Simulation summary

According to mTASK, BaFeRhAs$_2$(100) (I-4m2, tetragonal) (7.9 Å thick film) has an electron work function of 3.06 eV.
At the r2SCAN+rVV10 level, SrNi$_2$Ga$_2$(010) (Fddd, orthorhombic) (7.8 Å thick film) shows an electron work function of 3.61 eV.
At the HSE06 hybrid DFT level, a (10-10)-cut slab of Ca$_3$PtAl$_3$Sn$_2$ (about 12 Å thick, orientation given in the ordered crystal's axes, with strontium in place of the outermost calcium) shows an electron work function of 2.85 eV.
At the BEEF-vdW level, the (110) surface of Sc5SnBi4 (I4/m) (19.8 Å film) shows an electron work function of 4.56 eV.